{"compound": "KSe₃", "space_group": "C2", "method": "r²SCAN+rVV10 and r²SCAN", "largest longitudinal component of the piezoelectric stress tensor in any direction [C/m2]": 0.33, "highest e_31,f under substrate clamping [C/m2]": 0.33, "largest energy harvesting figure of merit e_31,f²/ε [GPa]": 1.0}
{"compound": "HgZnSe2", "space_group": "Cm", "method": "r²SCAN+rVV10 and r²SCAN", "largest longitudinal component of the piezoelectric stress tensor in any direction [C/m2]": 0.33, "longitudinal piezoelectric d constant maximised over direction [pC/N]": 5.9, "max. shear d coefficient [pC/N]": 11.1, "magnitude of the hydrostatic piezoelectric strain constant [pC/N]": 0.5, "maximum longitudinal piezoelectric voltage coefficient g_33* [mV m/N]": 42.8, "maximum thickness-mode electromechanical coupling coefficient k_t² [%]": 0.8}
{"compound": "LiAlSi2O6·H2O", "space_group": "P1", "method": "r²SCAN", "largest longitudinal component of the piezoelectric stress tensor in any direction [C/m2]": 0.31, "longitudinal piezoelectric d constant maximised over direction [pC/N]": 3.3, "max. shear d coefficient [pC/N]": 5.7, "magnitude of the hydrostatic piezoelectric strain constant [pC/N]": 1.4, "maximum longitudinal piezoelectric voltage coefficient g_33* [mV m/N]": 73.4, "maximum thickness-mode electromechanical coupling coefficient k_t² [%]": 1.9}
{"compound": "ordered Mg₀.₂₅Cd₀.₂₅Zn₀.₅Te", "space_group": "I-42m", "method": "r²SCAN+rVV10 and r²SCAN", "largest longitudinal component of the piezoelectric stress tensor in any direction [C/m2]": 0.05, "longitudinal piezoelectric d constant maximised over direction [pC/N]": 1.0, "max. shear d coefficient [pC/N]": 2.3, "magnitude of the hydrostatic piezoelectric strain constant [pC/N]": 0.0, "maximum longitudinal piezoelectric voltage coefficient g_33* [mV m/N]": 11.9, "maximum thickness-mode electromechanical coupling coefficient k_t² [%]": 0.0}
{"compound": "rubidium tetraperoxoniobate", "space_group": "I-42m", "method": "r²SCAN", "largest longitudinal component of the piezoelectric stress tensor in any direction [C/m2]": 0.22, "longitudinal piezoelectric d constant maximised over direction [pC/N]": 8.8, "max. shear d coefficient [pC/N]": 28.1, "magnitude of the hydrostatic piezoelectric strain constant [pC/N]": 0.0, "maximum longitudinal piezoelectric voltage coefficient g_33* [mV m/N]": 120, "maximum thickness-mode electromechanical coupling coefficient k_t² [%]": 1.4}
{"compound": "aluminium phosphate", "space_group": "P2₁", "method": "r²SCAN", "largest longitudinal component of the piezoelectric stress tensor in any direction [C/m2]": 0.14, "longitudinal piezoelectric d constant maximised over direction [pC/N]": 2.5, "max. shear d coefficient [pC/N]": 6.7, "magnitude of the hydrostatic piezoelectric strain constant [pC/N]": 1.1, "maximum longitudinal piezoelectric voltage coefficient g_33* [mV m/N]": 72.0, "maximum thickness-mode electromechanical coupling coefficient k_t² [%]": 1.0}
{"compound": "Gd₃FeAlS₇", "space_group": "P6₃", "method": "r²SCAN and HSE06", "largest longitudinal component of the piezoelectric stress tensor in any direction [C/m2]": 1.04, "longitudinal piezoelectric d constant maximised over direction [pC/N]": 14.4, "max. shear d coefficient [pC/N]": 15.2, "magnitude of the hydrostatic piezoelectric strain constant [pC/N]": 5.4, "maximum longitudinal piezoelectric voltage coefficient g_33* [mV m/N]": 91.8, "maximum thickness-mode electromechanical coupling coefficient k_t² [%]": 7.0}
{"compound": "gold cyanide", "space_group": "P6mm", "method": "r²SCAN+rVV10 and r²SCAN", "largest longitudinal component of the piezoelectric stress tensor in any direction [C/m2]": 0.92, "magnitude of the hydrostatic piezoelectric strain constant [pC/N]": 1.6, "maximum thickness-mode electromechanical coupling coefficient k_t² [%]": 1.9, "highest e_31,f under substrate clamping [C/m2]": 0.57}